Simulation summary

We ran HSE06 on La on Hf's site next to Mg on Hf's site in HfO2 (Pca21) (charge 0, spin 1/2, about C1 symmetry, nucleus: Hf with 7 O at 2.02 to 2.25 Å, 4.59 Å from the atom with the most spin) (remark: the electron may be partly the host's own; the isotropic part lacks core polarization) and found that its ¹⁷⁷Hf Fermi contact hyperfine interaction is 4.73 MHz and its ¹⁷⁷Hf anisotropic hyperfine parameter b (A∥ = a + 2b) is 1.32 MHz.